With HSE06 on r2SCAN geometries, we obtain for a Ga atom (bonded to 4 O; to 5 O without the defect; 3.95 Å from the defect) at an O vacancy holding one H (charge -1; as H on metal; the missing O was bonded to 2 In and 2 Ga; nearest metals Ga at 2.1 Å, In at 2.4 Å, Ga at 2.4 Å, In at 2.8 Å and In at 3.2 Å) in amorphous InGaZnO4 generated with a cooling rate of 270 K/ps (remark: such values missed their lab check; a learned potential made the glass; it may ionize in a larger cell; metals trap two of the electrons, and in HSE06 such forms are almost never as stable as charge +1; includes a lasting rearrangement of the glass; the sign means little, as η is near 1) a quadrupole coupling C_Q of ⁷¹Ga of 20.4 MHz.